SnBi₂Te₄, nanosheet | HSE06@PBE | theoretical band gap 0.98 eV
cubic BaTiO3 (Pm-3m), +1.12% shear strain between [001] and [110] | PBEsol0 | theoretical band gap 3.72 eV [experiment: unstrained BaTiO3 (Pm-3m): band gap = 3.41 eV (thermal gap from high-temperature equilibrium conductivity (above 600 C), conductivity minimum vs PO2)]
SnSi₆C₇ (R3m, no. 160), uniaxial strain ∥ [0001]: +2.4% | PBE | theoretical band gap 0.39 eV
Pb₂TiRuO₆ (I4/m, no. 87), uniaxial strain ∥ [001]: +1.6% | HSE06 | theoretical band gap 0.00 eV